Calculated properties

* monoclinic Cu$_{7}$Sn$_{3}$ (space group C2/m), +3% [001] uniaxial strain, lateral dimensions fixed: DFT (LDA) theoretical band gap 0.00 eV
* tetragonal Ru$_{2}$Al$_{3}$ (space group I4/mmm), uniaxially strained by -0.75% along [100]: DFT (LDA) (remark: doubtful: the average over energy may be far from the value at the Fermi level itself, and can even change the other way) near-Fermi-level density of states (DOS, window half-width ≈ 0.2 eV) 0.268 states/eV per atom